DFT results

cubic LaSe(100) grown on cubic HfO₂(111) / r2SCAN+rVV10 (remark: this method failed a lab check: work of separation) / work of separation: 0.675 J/m2
face-centered cubic Ag(111) grown on orthorhombic SrCO₃(100) / r2SCAN+rVV10 (remark: this method failed a lab check: work of separation) / work of separation: 0.544 J/m2
Ta(110) on ZrO2(001) (baddeleyite structure) / r2SCAN+rVV10 (remark: this method failed a lab check: a work of adhesion's change between two substrates) / work of separation: 2.56 J/m2 / W_ad (capped at 2γ_metal): 2.56 J/m2 / θ_c: 96.0 degrees
cubic AuZn(110) grown on orthorhombic PtGe(001), lattice match 2 / r2SCAN+rVV10 / work of separation: 1.98 J/m2 / minimum atom–atom distance between film and substrate: 2.46 Å / contact potential difference Φ(AuZn) − Φ(PtGe): 0.182 eV
cubic PtP₂(110) grown on cubic GaN(110) / r2SCAN+rVV10 / work of separation: 2.02 J/m2 / minimum atom–atom distance between film and substrate: 1.67 Å / interface dipole barrier: 0.528 eV
P-3m1 La2O2Se(01-11) on Pm-3m BaSnO3(100) / r2SCAN+rVV10 / work of separation: 1.69 J/m2 / minimum atom–atom distance between film and substrate: 2.10 Å / interface dipole barrier: -0.460 eV
tetragonal Nb₄N₅(100) grown on hexagonal AuSn(101̄1) / r2SCAN+rVV10 / work of separation: 1.82 J/m2 / minimum atom–atom distance between film and substrate: 2.83 Å / contact potential difference Φ(Nb₄N₅) − Φ(AuSn): -1.49 eV
cubic CsBr(110) grown on trigonal TiS₂(0001) / r2SCAN+rVV10 / work of separation: 0.283 J/m2 / minimum atom–atom distance between film and substrate: 3.60 Å / interface dipole barrier: -0.551 eV
F-43m GaN(110) on Pa-3 MgSe2(100), fit 3 / r2SCAN+rVV10 / work of separation: 1.46 J/m2 / minimum atom–atom distance between film and substrate: 2.15 Å / interface dipole barrier: -0.395 eV
zinc-blende BeTe(110) grown on cubic Ge(110) / r2SCAN+rVV10 / work of separation: 1.60 J/m2 / minimum atom–atom distance between film and substrate: 2.24 Å / interface dipole barrier: -0.406 eV
rhombohedral NiCl₂(0001) grown on rhombohedral TlSbTe₂(0001) / r2SCAN+rVV10 / work of separation: 0.185 J/m2 / minimum atom–atom distance between film and substrate: 3.54 Å / interface dipole barrier: 0.936 eV
cubic PtP₂(100) grown on rock-salt MgO(100) / r2SCAN+rVV10 / work of separation: 0.485 J/m2 / minimum atom–atom distance between film and substrate: 2.92 Å / interface dipole barrier: 0.437 eV
hexagonal La(0001) grown on trigonal BaMg₂As₂(0001), lattice match 2 / r2SCAN+rVV10 (remark: this method failed a lab check: work of separation) / work of separation: 1.37 J/m2
bcc Nb(110) grown on cubic LaAlO₃(110) / r2SCAN+rVV10 (remark: this method failed a lab check: work of separation) / work of separation: 2.17 J/m2
β-W(100) grown on C15 MgCu₂(100) / r2SCAN+rVV10 / work of separation: 4.60 J/m2 / minimum atom–atom distance between film and substrate: 2.53 Å / contact potential difference Φ(W) − Φ(MgCu₂): 0.0498 eV
trigonal Si₃N₄(101̄0) grown on cubic ZrOS(110) / r2SCAN+rVV10 / work of separation: 1.77 J/m2 / minimum atom–atom distance between film and substrate: 1.66 Å / interface dipole barrier: -0.159 eV
hexagonal Mg₃BN₃(101̄2) grown on tetragonal HfO₂(001), lattice match 2 / r2SCAN+rVV10 / work of separation: 1.92 J/m2 / minimum atom–atom distance between film and substrate: 1.97 Å / interface dipole barrier: -0.433 eV
I-42d MgGeP2(110) on Cmce KO(110) / r2SCAN+rVV10 / work of separation: 0.635 J/m2 / minimum atom–atom distance between film and substrate: 1.98 Å / interface dipole barrier: 2.28 eV
C-type Dy₂O₃(110) grown on cubic ZrO₂(110) / r2SCAN+rVV10 / work of separation: 3.28 J/m2 / minimum atom–atom distance between film and substrate: 2.09 Å / interface dipole barrier: -0.950 eV
orthorhombic VB(010) grown on orthorhombic CrB(010), lattice match 3 / r2SCAN+rVV10 / work of separation: 8.35 J/m2 / minimum atom–atom distance between film and substrate: 2.27 Å / contact potential difference Φ(VB) − Φ(CrB): 0.0250 eV
hexagonal Mg(0001) grown on cubic Ba₃SnO(110) / r2SCAN+rVV10 / work of separation: 0.630 J/m2 / minimum atom–atom distance between film and substrate: 3.13 Å / contact potential difference Φ(Mg) − Φ(Ba₃SnO): 2.10 eV
hexagonal MoS₂(0001) grown on cubic InP(111)B / r2SCAN+rVV10 / work of separation: 0.240 J/m2 / minimum atom–atom distance between film and substrate: 3.28 Å / interface dipole barrier: -0.0948 eV
rhombohedral PdCoO₂(011̄5) grown on cubic TaN(100) / r2SCAN+rVV10 / work of separation: 3.02 J/m2 / minimum atom–atom distance between film and substrate: 1.93 Å / contact potential difference Φ(PdCoO₂) − Φ(TaN): 1.10 eV
Fm-3m RbF(100) on Pnma Sb2S3(100) / r2SCAN+rVV10 / work of separation: 0.204 J/m2 / minimum atom–atom distance between film and substrate: 2.22 Å / interface dipole barrier: -1.21 eV